orthorhombic Pca2₁ HfO2, (001)-oriented film, +2% biaxial strain / r2SCAN+rVV10 / effective coordination number of Hf 6.7 / mean bond length of Hf 2.144 Å / effective coordination number of O 3.4 / mean bond length of O 2.144 Å